loss of one H atom from adsorbed CH₃C(C)OH to the Rh(111) surface, leaving CH₃C(C)O* and H* by harmonic transition-state theory on r2SCAN+rVV10//rev-vdW-DF2 (remark: the same calculation in rev-vdW-DF2 missed its lab check on barriers; the slab's lower magnetic state isn't used) → decadic logarithm of the forward rate coefficient in s⁻¹ at 200 °C 8.4, decadic logarithm of the forward rate coefficient in s⁻¹ at 300 °C 9.3, decadic logarithm of the forward rate coefficient in s⁻¹ at 400 °C 9.9, 300 °C reverse rate constant per site at unit coverages, log10(k/s⁻¹) 8.1
α-cristobalite SiO₂(101) slab terminated by 4.9 single Si–OH groups per nm² of surface, etch step (*O)2GeF2 + H2O(g) → (*O)GeF2(OH) + *OH (H2O breaking the Ge-O back bond; once the site has reacted with 1 HF; Ge in place of the reacting Si atom), 1.63 nm² supercell by RPBE//r2SCAN+rVV10 (remark: r2SCAN+rVV10 missed its lab check on barriers) → intrinsic activation barrier (referenced to the adsorbed reactants) 0.59 eV, transition-state energy relative to the separated reactants 0.70 eV, reverse barrier 0.24 eV, effective barrier (largest energy rise from an earlier to a later state along the pathway) 0.70 eV
P substituting for Ru at the Σ3 (112)[1-10] symmetric tilt grain boundary in CsCl-type RuAl, 1.15 solute atoms per nm² by RPBE (remark: not checked against measurements) → ΔE_seg, most stable site, referenced to the like site in bulk RuAl (negative for binding) -1.00 eV
As–Sr pair (neutral atoms, isolated), lowest electronic state found, relative to the separated-atom limit by scalar-relativistic MP2 (remark: not checked against measurements) → pair interaction energy at an interatomic distance of 1.5 Å 22.32 eV, pair interaction energy at an interatomic distance of 1.6 Å 15.31 eV, pair interaction energy at an interatomic distance of 1.8 Å 7.177 eV, pair interaction energy at an interatomic distance of 2 Å 2.856 eV, pair interaction energy at an interatomic distance of 2.2 Å 0.877 eV, pair interaction energy at an interatomic distance of 2.4 Å -0.042 eV
K–I pair (neutral atoms, isolated), most stable electronic state found by scalar-relativistic r2SCAN → energy difference ΔE between the second-lowest and lowest electronic configurations found at a separation of 0.3 Å 0.53 eV, energy difference ΔE between the second-lowest and lowest electronic configurations found at a separation of 0.35 Å 0.34 eV, energy difference ΔE between the second-lowest and lowest electronic configurations found at a separation of 0.45 Å 0.89 eV, energy difference ΔE between the second-lowest and lowest electronic configurations found at a separation of 0.5 Å 0.16 eV, energy difference ΔE between the second-lowest and lowest electronic configurations found at a separation of 0.8 Å 0.01 eV, energy difference ΔE between the second-lowest and lowest electronic configurations found at a separation of 0.9 Å 0.84 eV
the gas-phase dissociative electron attachment e⁻ + TiClBr3 → TiClBr2⁻ + Br by CCSD(T)//ωB97X-D3(BJ) (remark: not checked against measurements; some of this molecule's thresholds have a large triples correction) → thermodynamic energy threshold E_thr at 0 K 1.20 eV
substitutional fluorine impurity (F_O) in amorphous In-Ga-Zn-O of composition In:Ga:Zn = 4:2:3, at an O site with original In–O bond lengths of 2.05, 2.10 and 2.11 Å by r²SCAN (remark: a learned potential made the glass; not checked against measurements; one site in one model) → ΔE for filling V_O with ½F₂ (q = 0 → +1, EF = E_CBM, negative if favorable) -4.62 eV, ΔE for filling V_O with ½F₂ (q = +2 → +1, EF = E_CBM, negative if favorable) -4.56 eV
Ru (P6₃/mmc, no. 194), exchange of a solute Ir atom with a neighboring Ru vacancy, jump vector (1, 1, 0) in fractional coordinates, jump length 2.7 Å by RPBE + a wind-force scattering model (remark: the same calculation in r2SCAN missed its lab check; its sign is often wrong in transition metals) → electron-wind parameter K = ρZ_wind for I ∥ jump vector, counted negative when the wind drives the atom along the electron flow 54 uOhm cm
breakdown of Al(CH₂CHCH₂)(C₂H₅) already adsorbed on Al/Ni-terminated NiAl(110) into Al(CH₂CHCH₂)* and C₂H₅* by harmonic transition-state theory on rev-vdW-DF2 (remark: this method missed its lab check on barriers) → decadic logarithm of the forward rate coefficient in s⁻¹ at 200 °C 4.3, decadic logarithm of the forward rate coefficient in s⁻¹ at 300 °C 5.8, decadic logarithm of the forward rate coefficient in s⁻¹ at 400 °C 6.9, 300 °C reverse rate constant per site at unit coverages, log10(k/s⁻¹) 9.7
the reaction CCCC* → 2 C2* on Si-terminated Mo3Si(110) by optB88-vdW//rev-vdW-DF2 (remark: not checked against measurements) → reaction energy at infinite separation of the adsorbed species -0.18 eV
amorphous LaAlO3, reaction La-O + H2O → La-OH + H-O of one molecule with one La-O bond, at one 2.5 Å bond picked as typical, with the attacked La bonded to 8 O, and the leaving O to 1 Al and 3 La at angles of 92°, 98° and 104° to the bond by rev-vdW-DF2 on r2SCAN+rVV10 geometries (remark: the same calculation in r2SCAN+rVV10 missed its lab check on reaction energies; a learned potential made the glass; other bonds change too; the search is unsure in glasses with a metal; the attacked bond doesn't fully break) → energy of reaction from the separated gas molecule and glass, negative when energetically favored -0.12 eV
bare W(110), reaction AlMe3 → C3H8Al* + H* (by C-H scission; AlMe3 = trimethylaluminium) at a full inhibitor layer of butanethiol (bound by BuSH → C4H9* + S* + ½ H2; 2.7 per nm²), 1.48 nm² cell, gas at 10 Pa by transition-state theory on rev-vdW-DF2//r2SCAN+rVV10 (remark: not checked against measurements; the inhibitors move aside, over an unknown barrier; with estimated vibrations) → Arrhenius activation energy Ea with the adsorbed state as initial state, T = 250 °C 1.29 eV, log10(k/s⁻¹) from the adsorbed state at 250 °C 0.7, log10 of the reactive uptake coefficient at 250 °C -10.4
amorphous phase of InGaZnO₄ (3 K/ps quench), Zn atom (neighbours O at 2.01, 2.02, 2.36 and 2.50 Å; H at 1.53 Å; nearest metal Ga at 2.80 Å; 1.53 Å from the defect) at an O vacancy holding two H (charge 0; as two H on metals; the missing O was bonded to 2 In and 1 Ga; nearest metals Ga at 1.9 Å, In at 2.0 Å, In at 2.5 Å, Zn at 3.1 Å and Ga at 3.4 Å) by LAK on r2SCAN geometries (remark: such values missed their lab check; a learned potential made the glass) → zinc-67 quadrupolar coupling C_Q -40.8 MHz, quadrupole asymmetry parameter η 0.51
(100)-oriented anatase TiO₂/HfO₂ superlattice, alternating 1 and 1 cation layers, stress-free, space group P21/m by r2SCAN+rVV10 (remark: not checked against measurements) → O weight at the valence band maximum (VBM) 0.96, CBM Ti fraction 0.92, CBM O fraction 0.08
In-Zn-O in the amorphous phase (In:Zn at. ratio 1:3), In atom (bonded to 5 O; 2.90 Å from the defect) at interstitial H (charge -1; as H on metal; nearest metals Zn at 1.7 Å, Zn at 1.7 Å, Zn at 2.9 Å, In at 2.9 Å and Zn at 3.1 Å) by r²SCAN (remark: not checked against measurements; a learned potential made the glass; usually not the lowest form at this charge; without the cell's charged background, about 0.2 eV higher per unit of positive charge; with the core hole its sign may differ) → initial-state ΔBE(In 1s) vs. the In mean in the defect-free film -0.21 eV, initial-state In 1s core-level binding energy shift relative to the same atom in the defect-free structure -0.41 eV
SiCl₂(NSi₂H₆)⁻ + Cl dissociation channel of electron attachment to an isolated SiCl₃(NSi₂H₆) molecule by r2SCAN-D4//ωB97X-D3(BJ) (remark: not checked against measurements) → thermodynamic energy threshold E_thr at 0 K 2.19 eV